{"compound": "cubic VAg3S4", "space_group": "P-43m, no. 215", "method": "HSE06", "computed energy gap [eV]": 1.8}
{"compound": "orthorhombic AlZn5Rh6", "space_group": "Cmmm, no. 65", "method": "r2SCAN", "Im ε_inter at ħω = 0.5 eV": 29, "Im ε_inter at ħω = 0.75 eV": 16, "Im ε_inter at ħω = 1 eV": 13, "Im ε_inter at ħω = 1.25 eV": 11, "Im ε_inter at ħω = 1.5 eV": 9.4, "Im ε_inter at ħω = 2 eV": 12}
{"compound": "Sr3Ir2As4", "space_group": "C2/m", "method": "r2SCAN", "400–700 nm absorption cross section per volume of a sphere in water in the small-particle limit [μm²/μm³]": 20, "700–1350 nm absorption cross section per volume of a sphere in water in the small-particle limit [μm²/μm³]": 6.8}
{"compound": "Cs3BAs2", "space_group": "C2/c", "method": "r²SCAN+rVV10", "average atomic basin volume of cesium from Bader analysis [Å³]": 40.4, "average atomic basin volume of boron from Bader analysis [Å³]": 15.7, "average atomic basin volume of arsenic from Bader analysis [Å³]": 45.0}
{"compound": "CaLuF5", "space_group": "C2/c", "method": "r²SCAN + spin-orbit coupling", "spin splitting of the valence band [meV]": 0.00, "spin-splitting parameter α of the valence band [eV Å]": 0.00, "spin-orbit-induced spin splitting in the conduction band [meV]": 0.00, "SOC-induced spin-splitting parameter α (conduction band) [eV Å]": 0.00}
{"compound": "C20H20N4", "space_group": "P-1", "method": "r²SCAN + spin-orbit coupling", "spin splitting of the valence band [meV]": 0.00, "spin-splitting parameter α of the valence band [eV Å]": 0.00, "spin-orbit-induced spin splitting in the conduction band [meV]": 0.00, "SOC-induced spin-splitting parameter α (conduction band) [eV Å]": 0.00}
{"compound": "tetragonal AlInAg2Te4", "space_group": "I-4, no. 82", "method": "r²SCAN+rVV10", "G-modulus [GPa]": 15.1, "elastic modulus (E) [GPa]": 40.8, "lateral contraction ratio ν": 0.36, "crystallographic density D_x [g/cc]": 5.66, "bulk modulus (K) [GPa]": 47.0, "universal anisotropy index A^U": 0.85}
{"compound": "PbCo2(HPO4)(PO4)(OH)·H2O", "space_group": "P21/m", "method": "r²SCAN+U", "V_zz at the Pb nucleus [×10²¹ V/m²]": -15.1, "EFG asymmetry (Pb)": 0.39}
{"compound": "triclinic C4H10ClNO", "space_group": "P-1, no. 2", "method": "r²SCAN+rVV10", "single-crystal elastic constant C11 [GPa]": 29.1, "single-crystal elastic constant C12 [GPa]": 9.5, "single-crystal elastic constant C13 [GPa]": 19.4, "single-crystal elastic constant C22 [GPa]": 20.0, "single-crystal elastic constant C23 [GPa]": 7.7, "single-crystal elastic constant C33 [GPa]": 24.8}
{"compound": "monoclinic PaLi2Cs2Te4", "space_group": "C2/m, no. 12", "method": "r²SCAN+rVV10", "maximum spin moment within an atomic sphere [μB]": 1.07}
{"compound": "orthorhombic Ti6O", "space_group": "Cmmm, no. 65", "method": "r2SCAN", "E_form [eV atom⁻¹]": -0.9}
{"compound": "triclinic UNi2Rb2Te4", "space_group": "P-1, no. 2", "method": "r²SCAN+rVV10", "effective mass of electrons [m0]": 2.40}
{"compound": "orthorhombic In11Ir6La5", "space_group": "Cmmm, no. 65", "system": "193Ir Mössbauer effect", "method": "r2SCAN", "average Mössbauer isomer shift (IS) referenced to iridium metal [mm/s]": 0.27}
{"compound": "Co4Ni4Pt", "space_group": "I4/mmm", "method": "r2SCAN", "E_form [eV atom⁻¹]": 0.0}
{"compound": "monoclinic Gd2CaTe4", "space_group": "P2/m, no. 10", "method": "r²SCAN+rVV10", "hole effective mass m_h* at 7° from the (100) normal [m0]": 0.61, "effective mass of holes in the b direction [m0]": 0.67, "hole band mass in a direction inclined at 7° to [001] [m0]": 0.90}
{"compound": "BaInAsO", "space_group": "Pmc21", "method": "r²SCAN+rVV10", "hole effective mass along the c axis [m0]": 0.22, "hole effective mass along a [m0]": 1.8, "effective mass of holes in the b direction [m0]": 4.1}